* silanol-terminated alpha-cristobalite SiO2 (101) surface, 4.9 OH nm⁻², all single silanols, etch step (*NH)3SiF + HF(g) + NH3(g) → (*NH)2SiF2 + *NH2 + NH3(g) (HF breaking the Si-N back bond, with NH3 as the proton's relay; NH in place of three of the site's O neighbours), in-plane supercell area: 1.63 nm2: ωB97M-V//r2SCAN+rVV10 (remark: not checked against measurements; a proton is already shared or passed in the adsorbed state) initial-state coadsorption energy E_coads for both molecules (negative values indicate binding) -1.38 eV
* NH2/NH-terminated β-Si3N4(0001) (6.0 and 6.0 nm⁻², respectively), etch step (*N)2(*NH)SiF + HF(g) + NH3(g) → (*N)2SiF2···*NH2 + NH3(g) (HF adding across the Si-N back bond (to *NH), with NH3 as the proton's relay), in-plane supercell area: 1.50 nm2: ωB97M-V//r2SCAN+rVV10 with a CCSD(T) cluster correction (remark: not checked against measurements) initial-state coadsorption energy E_coads for both molecules (negative values indicate binding) -1.11 eV, overall reaction energy, separated reactants to separated products 0.28 eV, reaction energy to the adsorbed products, referenced to the separated reactants, excluding desorption -0.14 eV, desorption energy (E_des) of the gas-phase product 0.42 eV